At the LC-ωPBE-D3(BJ)/SMD//B3LYP-D4 level, H₂PO₄⁻-induced splitting of Hf(OH)₃-OHf(OH)₃ (HfO₂ model cluster) at its Hf–O bond under aqueous conditions (1 M etchant, 3 more waters treated explicitly, bond from the metal to the incoming group forms first) (remark: this method missed its lab check; the metal has fewer neighbors than in many solids, so may react far more easily than its film; the metal may hold too few waters; ωB97M-V's barriers on metals are below measured ones; forms with a further bridge, which can be much lower, were left out) shows an overall free-energy barrier ΔG‡ (25 °C, largest climb from the reactants or any earlier minimum) of 70.8 kJ mol⁻¹ and a log10 of the Eyring rate constant per bond (s⁻¹) at 25 °C and 1 M etchant of 0.4. According to r2SCAN-D4/SMD//B3LYP-D4, the aqueous cleavage of the Hf-O bond of Hf(OH)3-OZr(OH)3 (a cluster model of doped or mixed HfO2) by H3PO4 (3 further explicit waters, etchant at 1 mol/L, a path on which the metal first binds the new group) (remark: this method missed its lab check; rough, as its top isn't a saddle; B3LYP-D4 and ωB97M-V disagree, so the saddle may be misplaced; the metal has fewer neighbors than in many solids, so may react far more easily than its film; the metal may hold too few waters; ωB97M-V's barriers on metals are below measured ones; forms with a further bridge, which can be much lower, were left out) has an effective activation Gibbs energy at 25 °C (maximum rise above the lowest preceding minimum, reactants and off-path minima included) of 80.2 kJ mol⁻¹ and a log10 of the Eyring rate constant per bond (s⁻¹) at 25 °C and 1 M etchant of -1.3. According to ωB97M-V/SMD//B3LYP-D4, the aqueous cleavage of the Ge-S bond of GeH2(OH)-SGeH3 (a cluster model of GeS2) by HF (3 further explicit waters, etchant at 1 mol/L, an alternative to the lowest path found, associative path) (remark: this method missed its lab check) has an overall free-energy barrier ΔG‡ (25 °C, largest climb from the reactants or any earlier minimum) of 74.3 kJ mol⁻¹. At the ωB97M-V/SMD//B3LYP-D4 level, F⁻-induced Si–C bond scission in Si(OSiH₃)₃–CH₃ (low-k SiCOH cluster model) in aqueous solution (3 additional explicit H₂O, etchant at 1 mol L⁻¹, associative reaction path) (remark: this method missed its lab check; B3LYP-D4 and ωB97M-V disagree, so the saddle may be misplaced) shows an overall free-energy barrier ΔG‡ (25 °C, largest climb from the reactants or any earlier minimum) of 188.1 kJ mol⁻¹, a log10 of the Eyring rate constant per bond (s⁻¹) at 25 °C and 1 M etchant of -20.2 and a log_10 of the second-order transition-state theory rate constant per bond in M⁻¹ s⁻¹ (25 °C, dilute limit) of -20.2. According to ωB97M-V/C-PCM//B3LYP-D4, Si(OSiH₃)₃-H + NH₃(aq) (Si–H cleavage, Si native oxide cluster model) (associative alternative to the lowest reaction path identified, at 1 M etchant with 3 more explicit waters) (remark: this method missed its lab check) has an overall free-energy barrier ΔG‡ (25 °C, largest climb from the reactants or any earlier minimum) of 150.3 kJ mol⁻¹. According to LC-ωPBE-D3(BJ)/SMD//B3LYP-D4, the aqueous cleavage of the Ge-N bond of Ge(OH)3-NHGe(OH)3 (a cluster model of the oxidised surface of a nitride of Ge) by HF with H3O⁺ (3 further explicit waters, etchant at 1 mol/L, its parts already together, associative path) (remark: this method missed its lab check) has an overall free-energy barrier ΔG‡ (25 °C, largest climb from the reactants or any earlier minimum) of 37.0 kJ mol⁻¹ and a log10 k (Eyring, per bond, k in s⁻¹, 25 °C, 1 M preassociated etchant) of 6.3. At the ωB97M-V/C-PCM//B3LYP-D4 level, the aqueous oxidation of the Ge-H bond of GeH(GeH3)2-H (a cluster model of germanium) by H2O2 with H3O⁺ (+3 explicit H2O, [preassociated etchant] = 1 M, one-step oxidation) (remark: this method missed its lab check; ωB97M-V's barriers for Ge and SiGe are far above those from measured etch rates) shows an overall free-energy barrier ΔG‡ (25 °C, largest climb from the reactants or any earlier minimum) of 133.6 kJ mol⁻¹ and a log10 k (Eyring, per bond, k in s⁻¹, 25 °C, 1 M preassociated etchant) of -10.6. At the ωB97M-V/C-PCM//B3LYP-D4 level, HF₂⁻-induced splitting of Si(OH)₃-OSiF₃ (SiO₂ model cluster) at its Si–O bond under aqueous conditions (3 additional explicit H₂O, etchant at 1 mol L⁻¹, associative reaction path) (remark: this method missed its lab check) shows an overall free-energy barrier ΔG‡ (25 °C, largest climb from the reactants or any earlier minimum) of 30.5 kJ mol⁻¹ and a log10 of the Eyring rate constant per bond (s⁻¹) at 25 °C and 1 M etchant of 7.5. At the PBE0-D3(BJ)/SMD//B3LYP-D4 level, the aqueous oxidation of the Ge-Si bond of GeH-Si at a corner of a ten-atom cage cut from silicon and capped with H, as on a (111) face, with Si elsewhere (a cluster model of SiGe) by H2O2 (+3 explicit H2O, 1 M etchant, 1-step oxidation, alternative to the lowest route found) (remark: this method missed its lab check; ωB97M-V's barriers for Ge and SiGe are far above those from measured etch rates) shows an overall free-energy barrier ΔG‡ (25 °C, largest climb from the reactants or any earlier minimum) of 120.0 kJ mol⁻¹. At the ωB97M-V/SMD//B3LYP-D4 level, Si–Si scission by aqueous HF/H₃O⁺ in Si(OH)₃-SiH₃ (Si cluster model) (3 additional explicit water molecules, 1 M preassociated etchant, associative pathway) (remark: this method missed its lab check) shows an overall free-energy barrier ΔG‡ (25 °C, largest climb from the reactants or any earlier minimum) of 94.3 kJ mol⁻¹ and a log10 k (Eyring, per bond, k in s⁻¹, 25 °C, 1 M preassociated etchant) of -3.7. At the ωB97M-V/SMD//B3LYP-D4 level, the cleavage of the Si–C bond in Si(OH)₃-CH₂SiH₃ (model cluster for SiC or SiCO) by aqueous OH⁻ (2 additional explicit H₂O, etchant at 1 mol L⁻¹, associative reaction path) (remark: this method missed its lab check) shows an overall free-energy barrier ΔG‡ (25 °C, largest climb from the reactants or any earlier minimum) of 95.8 kJ mol⁻¹, a log10 of the Eyring rate constant per bond (s⁻¹) at 25 °C and 1 M etchant of -4.0 and a log_10 of the second-order transition-state theory rate constant per bond in M⁻¹ s⁻¹ (25 °C, dilute limit) of -1.0. At the ωB97M-V/C-PCM//B3LYP-D4 level, Si–N bond cleavage by F⁻ in the silicon nitride cluster model Si(NH₂)F₂-NH₂ in aqueous solution (3 additional explicit H₂O, etchant at 1 mol L⁻¹, associative reaction path) (remark: this method missed its lab check; ωB97M-V's Si-N barriers are far below those from measured etch rates) shows an overall free-energy barrier ΔG‡ (25 °C, largest climb from the reactants or any earlier minimum) of 52.0 kJ mol⁻¹ and a log10 of the Eyring rate constant per bond (s⁻¹) at 25 °C and 1 M etchant of 3.7. At the LC-ωPBE-D3(BJ)/SMD//B3LYP-D4 level, the aqueous cleavage of the Si-P bond of SiH2(OH)-PH2 (a cluster model of phosphorus-doped silicon) by OH⁻ (3 additional explicit H₂O, etchant at 1 mol L⁻¹, associative reaction path) (remark: this method missed its lab check) shows an overall free-energy barrier ΔG‡ (25 °C, largest climb from the reactants or any earlier minimum) of 56.9 kJ mol⁻¹ and a log10 of the Eyring rate constant per bond (s⁻¹) at 25 °C and 1 M etchant of 2.8. According to r2SCAN-D4/SMD//B3LYP-D4, the aqueous oxidation of the Si-Sn bond of Si(OH)3-SnH3 (a cluster model of SiGeSn) by H2O2 (3 further explicit waters, etchant at 1 mol/L, an alternative to the lowest path found, multistep oxidation) (remark: this method missed its lab check) has an overall free-energy barrier ΔG‡ (25 °C, largest climb from the reactants or any earlier minimum) of 59.2 kJ mol⁻¹. At the PBE0-D3(BJ)/SMD//B3LYP-D4 level, the aqueous cleavage of the Si-Si bond of SiH(OSiH3)2-SiH3 (a cluster model of silicon's native oxide) by F⁻ (associative alternative to the lowest reaction path identified, at 1 M etchant with 3 more explicit waters) (remark: this method missed its lab check; rough, as a constrained structure stands in for a saddle) shows an overall free-energy barrier ΔG‡ (25 °C, largest climb from the reactants or any earlier minimum) of 62.3 kJ mol⁻¹. At the ωB97M-V/SMD//B3LYP-D4 level, splitting of Si(CH₃)₂(OH)–OSi(OH)₃ (a cluster mimicking low-k organosilica) at the Si–O bond by HF and H₃O⁺ acting together in water (3 additional explicit water molecules, 1 M preassociated etchant, direct pathway without adduct formation) (remark: this method missed its lab check; a lower path may exist) shows an overall free-energy barrier ΔG‡ (25 °C, largest climb from the reactants or any earlier minimum) of 77.2 kJ mol⁻¹ and a log10 k (Eyring, per bond, k in s⁻¹, 25 °C, 1 M preassociated etchant) of -0.7. According to ωB97M-V/SMD//B3LYP-D4, GaF₂(H₂O)–OGa(OH)₂(H₂O) + H₃O⁺(aq) (Ga–O acid hydrolysis, Ga₂O₃ cluster model) (extra explicit H2O: 3, etchant: 1 mol/L, reaction type: hydrolysis) (remark: this method missed its lab check; the metal has fewer neighbors than in many solids, so may react far more easily than its film; the metal may hold too few waters; ωB97M-V's barriers on metals are below measured ones; forms with a further bridge, which can be much lower, were left out) has an overall free-energy barrier ΔG‡ (25 °C, largest climb from the reactants or any earlier minimum) of 41.8 kJ mol⁻¹ and a log10 of the Eyring rate constant per bond (s⁻¹) at 25 °C and 1 M etchant of 5.5. According to PBE0-D3(BJ)/SMD//B3LYP-D4, the H₂SO₄-aided reaction of Si(OH)₃-NH₂ (SiN cluster model) with liquid water to break the Si-N bond (3 additional explicit water molecules, 1 M preassociated etchant, associative pathway) (remark: this method missed its lab check; ωB97M-V's Si-N barriers are far below those from measured etch rates) has an effective activation Gibbs energy at 25 °C (maximum rise above the lowest preceding minimum, reactants and off-path minima included) of 31.8 kJ mol⁻¹ and a log10 k (Eyring, per bond, k in s⁻¹, 25 °C, 1 M preassociated etchant) of 7.2. At the r2SCAN-D4/SMD//B3LYP-D4 level, Ge–H bond cleavage in the germanium cluster model GeH(GeH₃)(OH)-H by HF₂⁻ in aqueous solution (associative alternative to the lowest reaction path identified, at 1 M etchant with 3 more explicit waters) (remark: this method missed its lab check; rough, as a constrained structure stands in for a saddle; ωB97M-V's barriers for Ge and SiGe are far above those from measured etch rates) shows an overall free-energy barrier ΔG‡ (25 °C, largest climb from the reactants or any earlier minimum) of 101.1 kJ mol⁻¹. According to ωB97M-V/C-PCM//B3LYP-D4, In–N bond cleavage in InCl₂(H₂O)-NH₂ (a cluster model of InN) by HCl in aqueous solution (explicit solvation by 3 extra waters, 1 molar etchant in preassociated form, bond from metal to entering group formed first) (remark: this method missed its lab check; the metal has fewer neighbors than in many solids, so may react far more easily than its film; the metal may hold too few waters; ωB97M-V's barriers on metals are below measured ones) has an overall free-energy barrier ΔG‡ (25 °C, largest climb from the reactants or any earlier minimum) of 52.0 kJ mol⁻¹ and a log10 k (Eyring, per bond, k in s⁻¹, 25 °C, 1 M preassociated etchant) of 3.7. According to PBE0-D3(BJ)/SMD//B3LYP-D4, In–Sb bond cleavage in InCl₂(H₂O)-SbH₂ (a cluster model of InSb) by HBr in aqueous solution (explicit solvation by 3 extra waters, 1 molar etchant in preassociated form, bond from metal to entering group formed first) (remark: this method missed its lab check; the metal has fewer neighbors than in many solids, so may react far more easily than its film; the metal may hold too few waters; ωB97M-V's barriers on metals are below measured ones) has an overall free-energy barrier ΔG‡ (25 °C, largest climb from the reactants or any earlier minimum) of 81.5 kJ mol⁻¹ and a log10 k (Eyring, per bond, k in s⁻¹, 25 °C, 1 M preassociated etchant) of -1.5. According to ωB97M-V/SMD//B3LYP-D4, Si-Si scission by HF₂⁻(aq) (Si model cluster: Si(SiH₃)₂F-SiH₃) (3 additional explicit H₂O, etchant at 1 mol L⁻¹, associative reaction path) (remark: this method missed its lab check; B3LYP-D4 and ωB97M-V disagree, so the saddle may be misplaced) has an overall free-energy barrier ΔG‡ (25 °C, largest climb from the reactants or any earlier minimum) of 72.9 kJ mol⁻¹, a log10 of the Eyring rate constant per bond (s⁻¹) at 25 °C and 1 M etchant of 0.0 and a log_10 of the second-order transition-state theory rate constant per bond in M⁻¹ s⁻¹ (25 °C, dilute limit) of 0.0. At the ωB97M-V/SMD//B3LYP-D4 level, HF₂⁻-induced splitting of Si(GeH₃)F₂-GeH₃ (SiGe model cluster) at its Si–Ge bond under aqueous conditions (associative alternative to the lowest reaction path identified, at 1 M etchant with 3 more explicit waters) (remark: this method missed its lab check; ωB97M-V's barriers for Ge and SiGe are far above those from measured etch rates) shows an overall free-energy barrier ΔG‡ (25 °C, largest climb from the reactants or any earlier minimum) of 36.0 kJ mol⁻¹. According to ωB97M-V/C-PCM//B3LYP-D4, the aqueous cleavage of the Si-N bond of Si(NH2)F2-NH2 (a cluster model of silicon nitride) by HF with H3O⁺ (3 further explicit waters, etchant at 1 mol/L, its parts already together, associative path) (remark: this method missed its lab check; ωB97M-V's Si-N barriers are far below those from measured etch rates) has an overall free-energy barrier ΔG‡ (25 °C, largest climb from the reactants or any earlier minimum) of 84.7 kJ mol⁻¹ and a log10 k (Eyring, per bond, k in s⁻¹, 25 °C, 1 M preassociated etchant) of -2.0. At the PBE0-D3(BJ)/SMD//B3LYP-D4 level, aqueous Si–N bond cleavage by HF₂⁻ at a SiH-NH corner site of the Si₄(NH)₆ cage model of silicon nitride (other corners H-terminated) (3 additional explicit H₂O, etchant at 1 mol L⁻¹, associative reaction path) (remark: this method missed its lab check; ωB97M-V's Si-N barriers are far below those from measured etch rates) shows an overall free-energy barrier ΔG‡ (25 °C, largest climb from the reactants or any earlier minimum) of 35.9 kJ mol⁻¹ and a log10 of the Eyring rate constant per bond (s⁻¹) at 25 °C and 1 M etchant of 6.5. At the PBE0-D3(BJ)/SMD//B3LYP-D4 level, the breaking of the Si-O bond in a cluster model of SiO₂, Si(OH)₃-OSi(OH)₃, on reaction with F⁻ in the aqueous phase (1 further explicit water, etchant at 1 mol/L, associative path) (remark: this method missed its lab check; with so few waters the separated reactants lie too high, so the etchant seems too reactive) shows an overall free-energy barrier ΔG‡ (25 °C, largest climb from the reactants or any earlier minimum) of 52.8 kJ mol⁻¹ and a log10 of the Eyring rate constant per bond (s⁻¹) at 25 °C and 1 M etchant of 3.6. At the ωB97M-V/C-PCM//B3LYP-D4 level, the breaking of the Si-C bond in a cluster model of SiC or SiCO, Si(CH₂SiH₃)(OH)₂-CH₂SiH₃, by H2O in the aqueous phase (associative mechanism in pure water, 3 extra explicit H2O, alternative to the lowest-energy path found) (remark: this method missed its lab check) shows an overall free-energy barrier ΔG‡ (25 °C, largest climb from the reactants or any earlier minimum) of 194.4 kJ mol⁻¹. At the LC-ωPBE-D3(BJ)/SMD//B3LYP-D4 level, the aqueous cleavage of the Si-Si bond of SiH2(OH)-SiH(SiH3)2 (a cluster model of silicon) by water (3 further explicit waters, in pure water, direct path with no adduct) (remark: this method missed its lab check) shows an overall free-energy barrier ΔG‡ (25 °C, largest climb from the reactants or any earlier minimum) of 96.9 kJ mol⁻¹ and a lg(k/s⁻¹) per bond from Eyring theory in pure H2O at 25 °C of -4.2. According to PBE0-D3(BJ)/SMD//B3LYP-D4, the aqueous cleavage of the Zn-O bond of Zn(OH)(H2O)2-OGa(OH)2(H2O) (a cluster model of an oxide of In, Ga, Zn or Sn, such as IGZO or ITO) by H2O2 (keeping its O-O bond) (alternative path (not the lowest found) with the incoming ligand adding to the metal first, 3 extra explicit waters, 1 M etchant) (remark: this method missed its lab check; the metal has fewer neighbors than in many solids, so may react far more easily than its film; the metal may hold too few waters; ωB97M-V's barriers on metals are below measured ones; forms with a further bridge, which can be much lower, were left out) has an overall free-energy barrier ΔG‡ (25 °C, largest climb from the reactants or any earlier minimum) of 17.6 kJ mol⁻¹. At the ωB97M-V/C-PCM//B3LYP-D4 level, the aqueous oxidation of the Ge-H bond of GeH2(SiH3)-H (a cluster model of SiGe) by peracetic acid (3 further explicit waters, etchant at 1 mol/L, one-step oxidation) (remark: this method missed its lab check; B3LYP-D4 and ωB97M-V disagree, so the saddle may be misplaced; probably too high, as this functional overestimates saddles with a long O-O bond; ωB97M-V's barriers for Ge and SiGe are far above those from measured etch rates) shows an overall free-energy barrier ΔG‡ (25 °C, largest climb from the reactants or any earlier minimum) of 140.7 kJ mol⁻¹ and a log10 of the Eyring rate constant per bond (s⁻¹) at 25 °C and 1 M etchant of -11.9. According to ωB97M-V/C-PCM//B3LYP-D4, the aqueous oxidation of the Si-Si bond of SiH2(OH)-Si(GeH3)3 (a cluster model of SiGe) by H2O2 (3 further explicit waters, etchant at 1 mol/L, a second alternative to the lowest path found, multistep oxidation) (remark: this method missed its lab check) has an overall free-energy barrier ΔG‡ (25 °C, largest climb from the reactants or any earlier minimum) of 105.4 kJ mol⁻¹. At the ωB97M-V/C-PCM//B3LYP-D4 level, OH⁻ attack on Si(GeH₃)F₂–H (molecular model of SiGe) in water with rupture of the Si–H bond (associative alternative to the lowest reaction path identified, at 1 M etchant with 3 more explicit waters) (remark: this method missed its lab check; rough, as a constrained structure stands in for a saddle) shows an overall free-energy barrier ΔG‡ (25 °C, largest climb from the reactants or any earlier minimum) of 83.9 kJ mol⁻¹.